Calculated properties

According to r2SCAN+rVV10, H2S on bare C-type (bixbyite) In2O3(111) (coverage 0.56 per nm², intact) (remark: at best metastable, as a reacted form is lower in r2SCAN+rVV10) has a deformation energy of the surface of 0.06 eV, a deformation energy of the adsorbate of 0.00 eV, an interaction energy of the deformed adsorbate and surface of -0.77 eV, a nonlocal dispersion term of the adsorption energy of -0.16 eV, a zero-point energy change on adsorption of 0.06 eV and a highest harmonic wavenumber of the adsorbate of 2619 cm-1.